Calculated properties

LAK with a full core hole on r2SCAN geometries predicts that an O atom (neighbours Ga at 1.85 Å (which has 4 O), Zn at 1.97 Å (4 O), Zn at 2.02 Å (4 O), Zn at 2.12 Å (5 O)) in amorphous Ga-Zn oxide (Ga:Zn = 1:2) (defect-free, quenched sample 6, 1 eV broadening, energy scale calibrated to ZnO's measured peak) (remark: not checked against measurements; a learned potential made the glass) has an O K-edge absorption intensity at the top of peak 1 of 3 (as a cross section) of 0.94 Mb, a cross section at the 2nd of 3 maxima in the O K-edge NEXAFS of 0.77 Mb and an O K-edge absorption cross section at the 3rd of 3 peaks of 0.69 Mb.
rev-vdW-DF2 gives the band of the scissor of CH2 bonded to C and N (mixed with the scissor of CH2 bonded to two C; 3 modes per cell) at the reacting site after the step O-H* + SiMe3(NC4H8) → O-SiMe2(NC4H8)* + CH4 on (101)-oriented alpha-cristobalite SiO2 with 4.9 Q3 Si-OH surface sites per nm² (cell covering 1.6 square nanometres) (remark: not checked against measurements; the product may have lower forms) an absolute IR intensity A per cell (E-field perpendicular to the surface) of 1.4 km/mol.
HSE06 on r2SCAN geometries gives an O atom (bonded to 1 Ga and 2 Zn at 1.82 to 1.97 Å) in amorphous Ga-Zn oxide (Ga:Zn = 1:5) (defect-free, quenched sample 7) (remark: such values missed their lab check; a learned potential made the glass) a ¹⁷O C_Q of 3.94 MHz.
PBEsol on rescaled r2SCAN geometries predicts that a freestanding 0.59-nm-thick (101)-oriented thin film of MoSi2 (I4/mmm) (6 atomic layers, Si termination top and bottom, bulk-truncated d12(Si–Mo) = 0.99 Å, ordered N adatoms (7.4 nm⁻²) on the top face only) (remark: partly reconstructed from the ideal cut; functionals differ widely on its moments) has a density of states at the Fermi energy per conductor atom of 0.597 states/(eV atom).
optB88-vdW//rev-vdW-DF2 gives BHOC(CH3)(CHC(CH3)(O))* → acac* + BH* on Rh(100) (acac: acetylacetonate) (remark: the same calculation in rev-vdW-DF2 missed its lab check; a bond is so stretched that an adsorbate may be little more than its pieces; a lower path, on which other bonds change too, may exist; the barrier may be far too high, as the path may not begin at the reactant's lowest pose; further bonds break past the saddle) an intrinsic activation energy of the surface step, from the adsorbed reactant of 0.87 eV.
RPBE ΔSCF on r2SCAN+rVV10 geometries predicts that a C atom (bonded to H and 2 C, and to 2 Co of the surface) of intact adsorbed MgCp2 on clean Co(0001) (adsorption density 1.19 nm⁻²) (remark: not checked against measurements; partly dissociated, with a bond stretched by over 18%; at best metastable, as a reacted form is lower) has a core-level C 1s binding-energy shift (relative to C bonded to H, 2 C and Mg in gaseous MgCp2, after adding the adsorbate-free surface's work function) of -0.47 eV.
DD-r2SCAN gives Ag incorporated on the Ga sublattice (Ag_Ga) in GaP (total spin moment of 1 μB in the -1 charge state and 0 μB in the -2 charge state) a generalized coordinate change ΔQ, charge states -1/-2 of 1.70 amu^½ Å and a ΔR_max between charge states -1 and -2 of 0.07 Å.
TASK on r2SCAN+rVV10 geometries predicts that 2H-MoS2 (P63/mmc) with Se on 1% of the S sites (3.7×10²⁰ cm⁻³) (bulk layered crystal, periodic array of neutral dopants, at the undoped r2SCAN+rVV10 lattice, no spin-orbit coupling) (remark: not checked against measurements) has a free carriers per dopant in the host bands of 0.00.
G0W0@ωB97X-D3(BJ)//ωB97X-D3(BJ) predicts that gaseous SiH2Et2 (name: diethylsilane) has a binding energy of the occupied level numbered 1 from the HOMO, degenerate sets counted once of 10.6 eV, a binding energy of the occupied level numbered 2 from the HOMO, degenerate sets counted once of 11.0 eV, a binding energy of the occupied level numbered 3 from the HOMO, degenerate sets counted once of 11.8 eV, a binding energy of the occupied level numbered 4 from the HOMO, degenerate sets counted once of 12.7 eV, a binding energy of the occupied level numbered 5 from the HOMO, degenerate sets counted once of 13.2 eV and a binding energy of the occupied level numbered 6 from the HOMO, degenerate sets counted once of 14.5 eV.
ωB97X-D3(BJ) gives the protonolysis reaction TaHCl4(g) + H2(g) → TaH2Cl3(g) + HCl(g) a Ta–Cl bond distance (reacting bond, first reactant) of 2.27 Å, a Ta-Cl Mayer BO (reacting bond, reactant 1) of 1.20, a Hirshfeld charge q_Ta in reactant 1 of 0.58 e, a reacting H–H bond distance in reactant 2 of 0.76 Å and a Mayer bond order of the reacting H–H bond in the second reactant of 1.00.
LAK on r2SCAN geometries predicts that an O atom (bonded to 2 In and 1 Ga; 2.72 Å from the defect) at an O vacancy with one H 2.8 Å away (charge -1; as H on metal; the missing O was bonded to 2 In and 2 Ga; the metals nearest to the vacant site are In at 1.8 Å, Ga at 1.9 Å, In at 2.2 Å, Ga at 2.5 Å and Ga at 3.6 Å) in amorphous In-Ga oxide (In:Ga = 2:1) (remark: such values missed their lab check; a learned potential made the glass; metals trap two of the electrons, and in HSE06 such forms are almost never as stable as charge +1; includes a lasting rearrangement of the glass) has a ¹⁷O C_Q of 3.40 MHz.
rev-vdW-DF2 predicts that MoO2Br2 adsorbed on Si-terminated Mo3Si(110) precovered with 5.9 I per nm² (1.35 nm² cell) (remark: this method missed its lab check on clean surfaces; the layer rearranges into a higher form than its reference, and a lower one may exist; it may split as it lands) has a change in adsorption energy relative to the clean surface (positive = weaker binding) of 2.67 eV.
rev-vdW-DF2 gives the reaction Al(CH3)3* → Al(CH3)2* + CH3* on Al-terminated θ-CuAl2(001) precovered with 3.8 (Cp) per nm² (1.83 nm² of surface per periodic cell) (remark: this method missed its lab check on clean surfaces' barriers; the surface itself rearranges; the barrier may be far too high, as the path may not begin at the reactant's lowest pose; the layer rearranges into a higher form than its reference, and a lower one may exist; the search may have missed a lower arrangement of the layer) an intrinsic activation energy of the surface step, from the adsorbed reactant of 1.60 eV.
r2SCAN+rVV10//rev-vdW-DF2 predicts that the reaction AlH3(N(CH3)3)* → AlH2(N(CH3)3)* + H* on Ir(111) precovered with 2.5 Me-amd per nm² (1.61 nm² cell, Me-amd: N,N'-dimethylacetamidinate) (remark: the same calculation in rev-vdW-DF2 missed its lab check on clean surfaces' barriers; it may split as it lands) has an intrinsic activation energy of the surface step, from the adsorbed reactant of 0.29 eV.
DD-PBE0 on HSE06 geometries gives C on N's site next to C on N's site in Si2N2O (Cmc21) (charge -1, spin 1/2, about C1 symmetry, nucleus: Si with 1 O at 1.63 Å, 2 N at 1.73 to 1.74 Å and 1 C at 1.78 Å, 1.78 Å from the atom with the most spin) a Voronoi atomic spin population ρ of 0.020 electrons.
hybrid DFT (HSE06) gives Cl incorporated on the O sublattice complexed with C incorporated on the Al sublattice (Cl_O–C_Al) in α-Al2O3 (charge +1, spin 1/2, about C1 symmetry, nucleus: O with 1 C at 1.35 Å and 2 Al at 1.87 to 2.17 Å, 1.35 Å from the atom with the most spin) a ¹⁷O A-tensor eigenvalue of smallest magnitude of -12.8 MHz, a principal component of A(¹⁷O) with the second-largest magnitude of -14.2 MHz, an oxygen-17 hyperfine interaction tensor eigenvalue farthest from zero of -45.4 MHz and a core spin-polarisation contribution to A_iso(¹⁷O) of 5.68 MHz.